Compound	Symmetry	Case	Functional	Remark	Result
hexagonal Ru	P63/mmc, No. 194	cleavage along the (10-10) plane, bulk interplanar distance at the cut d = 1.56 Å	r2SCAN	r2SCAN probably overstates the clean faces' magnetism	traction (at a rigid opening of 1.05 Å) 34.2 GPa; traction (at a rigid opening of 1.4 Å) 24.1 GPa; traction (at a rigid opening of 1.9 Å) 12.2 GPa; traction (at a rigid opening of 2.6 Å) 4.96 GPa; traction (at a rigid opening of 3.6 Å) 1.30 GPa
cubic Cu	Fm-3m, No. 225	decohesion at a (111) layer of scandium atoms substituting for copper, Sc areal density 4.52 nm⁻², i.e. 1 per 4 in-plane primitive cells, uncharged cell, interlayer spacing 2.06 Å at the cut	r2SCAN	-	traction (at a rigid opening of 2.2 Å) 3.74 GPa
WSi2	I4/mmm	cleavage on the (100) plane, C11b structure, cut between atomic planes 1.61 Å apart, with W and Si outermost on both sides	r2SCAN	-	traction (at a rigid opening of 0.15 Å) 21.9 GPa; traction (at a rigid opening of 0.3 Å) 35.5 GPa; traction (at a rigid opening of 0.45 Å) 42.8 GPa; traction (at a rigid opening of 0.6 Å) 44.9 GPa; traction (at a rigid opening of 0.8 Å) 42.1 GPa; traction (at a rigid opening of 1.05 Å) 33.2 GPa
hexagonal Co	P63/mmc, No. 194	decohesion at a (0001) layer of aluminum atoms substituting for cobalt, Al areal density 4.78 nm⁻², i.e. 1 per 4 in-plane primitive cells, uncharged cell, interlayer spacing 1.98 Å at the cut	PBEsol	-	traction (at a rigid opening of 0.25 Å) 27.2 GPa; traction (at a rigid opening of 0.45 Å) 33.9 GPa; traction (at a rigid opening of 0.54 Å) 34.4 GPa; traction (at a rigid opening of 0.65 Å) 33.7 GPa; traction (at a rigid opening of 0.9 Å) 28.8 GPa; traction (at a rigid opening of 1.4 Å) 16.7 GPa
Ti	P63/mmc	cleavage on the (0001) plane, cut between atomic planes 2.32 Å apart	r2SCAN	in r2SCAN the structure is unstable, or nearly so, even before it's strained; r2SCAN probably overstates the clean faces' magnetism	traction (at a rigid opening of 0.15 Å) 8.00 GPa; traction (at a rigid opening of 0.3 Å) 14.2 GPa; traction (at a rigid opening of 0.45 Å) 18.5 GPa; traction (at a rigid opening of 0.6 Å) 21.4 GPa; traction (at a rigid opening of 0.8 Å) 23.3 GPa; traction (at a rigid opening of 0.95 Å) 23.6 GPa
cubic Si	Fd-3m, No. 227	decohesion at a (100) layer of indium atoms substituting for silicon, In areal density 1.69 nm⁻², i.e. 1 per 4 in-plane primitive cells, uncharged cell, interlayer spacing 1.36 Å at the cut	r2SCAN	-	traction (at a rigid opening of 0.25 Å) 17.5 GPa; traction (at a rigid opening of 0.45 Å) 25.8 GPa; traction (at a rigid opening of 0.65 Å) 28.5 GPa; traction (at a rigid opening of 0.9 Å) 25.9 GPa; traction (at a rigid opening of 1.4 Å) 16.8 GPa; traction (at a rigid opening of 2.2 Å) 6.10 GPa
cubic TiN	Fm-3m, No. 225	cleavage along the (311) plane, cleaved between atomic layers 0.64 Å apart, one surface N-terminated and the other Ti-terminated	r2SCAN	r2SCAN probably overstates the clean faces' magnetism	traction (at a rigid opening of 0.15 Å) 26.3 GPa; traction (at a rigid opening of 0.3 Å) 39.3 GPa; traction (at a rigid opening of 0.45 Å) 44.2 GPa; traction (at a rigid opening of 0.52 Å) 44.7 GPa; traction (at a rigid opening of 0.6 Å) 44.2 GPa; traction (at a rigid opening of 0.8 Å) 40.3 GPa
rhombohedral Al2O3	R-3c, No. 167	cleavage along the (10-10) plane, corundum phase, O termination on both faces, interlayer spacing 1.15 Å at the cleavage plane	r2SCAN	-	traction (at a rigid opening of 1.05 Å) 39.8 GPa; traction (at a rigid opening of 1.4 Å) 26.3 GPa; traction (at a rigid opening of 1.9 Å) 13.4 GPa; traction (at a rigid opening of 2.6 Å) 5.02 GPa; traction (at a rigid opening of 3.6 Å) 1.22 GPa
tetragonal In	I4/mmm, No. 139	cleavage along the (110) plane, body-centred tetragonal structure, cut between atomic planes 2.28 Å apart	r2SCAN	in r2SCAN the structure is unstable, or nearly so, even before it's strained	traction (at a rigid opening of 0.15 Å) 2.50 GPa; traction (at a rigid opening of 0.3 Å) 3.93 GPa; traction (at a rigid opening of 0.45 Å) 4.67 GPa; traction (at a rigid opening of 0.6 Å) 4.82 GPa; traction (at a rigid opening of 0.8 Å) 4.57 GPa; traction (at a rigid opening of 1.05 Å) 4.02 GPa
hexagonal WC	P-6m2, No. 187	cleavage along the (11-20) plane, WC prototype, cleavage across a 1.46 Å interplanar gap, each surface terminated by both W and C	r2SCAN	r2SCAN probably overstates the clean faces' magnetism	traction (at a rigid opening of 1.05 Å) 50.3 GPa; traction (at a rigid opening of 1.4 Å) 30.0 GPa; traction (at a rigid opening of 1.9 Å) 12.4 GPa; traction (at a rigid opening of 2.6 Å) 4.70 GPa; traction (at a rigid opening of 3.6 Å) 1.42 GPa
orthorhombic HfSi2	Cmcm, No. 63	cleavage along the (001) plane, C49 structure, axes c < a < b, cut between atomic planes 1.82 Å apart, with Hf and Si outermost on both sides	r2SCAN	-	traction (at a rigid opening of 0.15 Å) 15.9 GPa; traction (at a rigid opening of 0.3 Å) 25.9 GPa; traction (at a rigid opening of 0.45 Å) 30.8 GPa; traction (at a rigid opening of 0.52 Å) 31.4 GPa; traction (at a rigid opening of 0.6 Å) 30.7 GPa; traction (at a rigid opening of 0.8 Å) 24.9 GPa
tetragonal MgF2	P42/mnm, No. 136	cleavage along the (110) plane, rutile structure, cleaved between atomic layers 0.69 Å apart, both surfaces F-terminated	r2SCAN	-	traction (at a rigid opening of 1.05 Å) 8.94 GPa; traction (at a rigid opening of 1.4 Å) 5.86 GPa; traction (at a rigid opening of 1.9 Å) 3.20 GPa; traction (at a rigid opening of 2.6 Å) 1.37 GPa; traction (at a rigid opening of 3.6 Å) 0.44 GPa